Simulation summary

formula; space group; measured; theory; volumetric mass density [g cm⁻³]; signed distance to the hull of all other phases (positive above) [meV atom⁻¹]; cohesive energy (E_coh) [eV per atom]
hexagonal potassium fluoride; P6_3/mmc, No. 194; "KF (Fm-3m): cohesive energy 174 kcal/mol (total bonding energy per mole of formula units); KF (carobbiite, Fm-3m): density 2.48 g/cm³"; r2SCAN meta-GGA; 2.58; 28; 3.77